Calculations on BST50 (space group #225) (+3.38% shear strain between [001] and [110]) with DFT-PBE yield a m$_e$* of 0.58 mₑ.
With HSE06@PBE, we obtain for AlInGa6P2As6 (space group Cm) (+1.5% shear strain between [100] and [010]) a computed band gap E$_g$ of 1.44 eV.
Calculations on In$_5$P$_3$As$_2$ (space group #119) with DFT-PBE yield an average volume per atom of 27.7 A^3/atom.
With SevenNet-0 (machine-learned potential), we obtain for PtZnSi2 (space group P-3m1) a lowest optical-branch frequency at the BZ center (negative for an imaginary mode) of -55.61 cm⁻¹.